At the DFT-PBEsol level, monoclinic Ge₂Si₅ in Cm (at 1 GPa) shows a volume of 20.6 Å³ per atom.

According to DFT-PBEsol, hexagonal In₂CO₃ in P6₃/mcm has a volume of 15.5 Å³ per atom.

According to DFT-PBE, tetragonal CaPbW₂O₈ in I4̄ (at 15 GPa) has a volume of 12.5 Å³ per atom.

At the PBE+D3(BJ) level, Mo3WSe8 in Pmm2 shows a volume of 19.7 Å³ per atom.

According to DFT-PBEsol, cubic K₃ScF₆ in Fm3̄m has a volume of 17.8 Å³ per atom.

At the DFT-PBEsol level, TaTiN2 in Imm2 shows a volume of 10.1 Å³ per atom.

At the PET-OMAD-S (machine-learned potential) level, orthorhombic Nb₅C₂N₃ in Immm shows a volume of 10.8 Å³ per atom.

At the PET-OMat-S (machine-learned potential) level, tetragonal Li₂GaPTe in P4/mmm shows a volume of 20.3 Å³ per atom.